First-principles data

According to HSE06+D3, C14H8O2 (space group P21/c, monoclinic) has a calculated smallest direct gap of 3.501 eV.